First-principles data

## MgTiIrIn (P4mm)
r²SCAN results
volume: 17.7 Å³ per atom

## TiVRu2 (Fm-3m)
r²SCAN results
elastic constant (C11): 401 GPa
elastic constant (C12): 159 GPa
elastic constant (C44): 96.7 GPa

## γ-Zn3(PO4)2
r²SCAN results
distance to the next valence band: 0.11 eV

## Y3FeB7 (Cmcm)
r²SCAN results
elastic constant (C44): 160 GPa
elastic constant (C55): 163 GPa
elastic constant (C66): 160 GPa

## TaPt12Al3 (P4/mmm)
r²SCAN results
mean Bader basin volume (Ta): 11.4 Å³
mean Bader basin volume (Pt): 17.7 Å³
mean Bader basin volume (Al): 5.4 Å³

## BiHgTeI (P3m1)
r2SCAN+rVV10 results
mean Bader basin volume (Bi): 26.4 Å³
mean Bader basin volume (Hg): 46.1 Å³
mean Bader basin volume (Te): 39.6 Å³
mean Bader basin volume (I): 47.6 Å³

## C10H16Cl2N4 (C2/c)
r2SCAN+rVV10 results
energy above hull: 175 meV/atom
cohesive energy: 4.46 eV/atom
density: 1.44 g/cm³

## CrRh2Zn (Fm-3m)
r²SCAN results
nearest neighbours (Cr–Rh): 2.59 Å
nearest neighbours (Rh–Zn): 2.59 Å

## KCl2F8 (I422)
r²SCAN results
electrons per atom (filled shells, K 3p): 6.0
band centre from the Fermi level (filled shells, K 3p): -10.28 eV
electrons per atom (filled shells, Cl 3p): 3.2
band centre from the Fermi level (filled shells, Cl 3p): -5.50 eV
electrons per atom (filled shells, F 2p): 5.4
band centre from the Fermi level (filled shells, F 2p): -2.85 eV

## FrPt2Se3 (R-3m)
r2SCAN+rVV10 results
mean Bader charge (Fr): 0.81 e
mean Bader charge (Pt): 0.01 e
mean Bader charge (Se): -0.27 e

## Pd8AgTe2 (C2/m)
r²SCAN results
unscreened plasma energy of free electrons: 3.59 eV
least unscreened plasma energy over polarisations: 3.12 eV
plasmonic quality −ε1/ε2 at 633 nm: 0.33
sunlight absorbed by an opaque piece: 37 %
daylight through a 10 nm film: 24 %
width of hyperbolic range: 0.00 eV

## Eu3TaAs3O (Pnma)
r2SCAN+rVV10 results
states at the Fermi level: 0.14 per eV per atom

## Hf6FeRh5 (Cmmm)
r²SCAN results
states at Fermi level with spin-orbit coupling: 0.69 per eV per atom
cohesive energy with spin-orbit coupling: 6.36 eV/atom

## ScVZn4 (F-43m)
r²SCAN results
unscreened plasma energy of free electrons: 4.27 eV
lowest plasmon: 13.79 eV
sunlight absorbed by an opaque piece: 46 %
daylight through a 10 nm film: 16 %
mean interband ε2 from 800 to 2500 nm: 15

## RbKRhF6 (P3m1)
r²SCAN results
mean spins with what they induce (Rh): 1 μB

## Mg4Pd (I41/a)
r²SCAN results
colour CIELAB (L*): 94
colour CIELAB (a*): -1
colour CIELAB (b*): 2
colour CIELAB (C*): 2